First-principles data

Formula & Space group & observed & Method & Remark & Formation energy [eV/atom] \\
\hline
YScO$_3$ (yttrium scandate) & Pmm2 & - & DFT (PBE) & - & -3.28 \\
B20 CoSi & P213 & formation enthalpy -100.5 kJ/mol (cubic) & r2SCAN meta-GGA & - & -0.48 \\
orthorhombic NbIr$_{2}$BiS$_{8}$ & Pmn2$_{1}$ & - & optB88-vdW & doubtful: it includes the strain energy of another functional's geometry & -0.61 \\
BaPbTiSnO6 & I-4 & - & DFT (PBEsol) & - & -2.37 \\
orthorhombic Ti$_{2}$N$_{2}$ClBr & Pmm2 & - & SevenNet-0+D3(BJ) (machine-learned potential) & - & -1.63 \\
HfGeO$_4$ (hafnium germanate) & Pmmn & - & DFT (PBE) & - & -2.29 \\
PtBi2 & P31m & - & SevenNet-l3i5 (machine-learned potential) & - & -0.24 \\
La$_4$Mn$_3$NiSi$_4$ & Pmm2 & - & DFT (PBEsol) & - & -0.58 \\
AgInMo2O8 & I-4 & - & r2SCAN meta-GGA & doubtful: it includes the strain energy of another functional's geometry & -1.83 \\
ordered Li$_3$P$_{0.5}$As$_{0.5}$ & P$\bar{6}$m2 & - & DFT-LDA & doubtful: it includes the strain energy of another functional's geometry & -0.75 \\
YNi4B & P6/mmm & - & DFT (PBEsol) & - & -0.51 \\
CuSnP2 & I-42d & - & DFT (PBEsol) & doubtful: it includes the strain energy of another functional's geometry & -0.01 \\
WTaCo$_6$ & P$\bar{6}$m2 & - & DFT (PBEsol) & doubtful & -0.21 \\
Al$_3$AsSb$_2$ & I$\bar{4}$m2 & - & PET-OMat-S (machine-learned potential) & - & -0.23 \\
GeHfO$_3$ & I4/m & - & DFT (PBEsol) & - & -2.47 \\
ScYAlN$_3$ & P3m1 & - & DFT (PBEsol) & - & -1.63 \\
ZnAl$_2$Se$_2$Te$_2$ & C2 & - & DFT (PBE) & doubtful: it includes the strain energy of another functional's geometry & -0.62 \\
Al3NSb2 & P3m1 & - & r2SCAN meta-GGA & - & -0.08 \\
Na$_4$TiCrO$_6$ & C2/c & - & PBE+U & - & -2.37 \\
L12 ScPd3 & Pm-3m & - & SCAN & - & -0.91 \\
Sn$_2$Si$_2$CGe$_3$ & Amm2 & - & DFT (PBE) & - & 0.35 \\
Bi$_5$Sb$_3$S$_{12}$ & Pm & - & DFT (PBEsol) & - & -0.36 \\
LiAgCl$_2$ & I4$_1$/amd & - & rev-vdW-DF2 & doubtful: it includes the strain energy of another functional's geometry & -1.25 \\
HfTiB2 & Pmn21 & - & DFT-LDA & doubtful: it includes the strain energy of another functional's geometry & -0.80 \\